Computed values

V6CrCo in Pm-3 by r²SCAN => distance between nearest vanadium atoms 2.31 angstrom, distance between the nearest vanadium and cobalt atoms 2.60 angstrom, distance between the nearest vanadium and chromium atoms 2.61 angstrom
MgNbIr2 in P4/mmm by r²SCAN => distance between the nearest niobium and iridium atoms 2.72 angstrom, distance between the nearest magnesium and iridium atoms 2.75 angstrom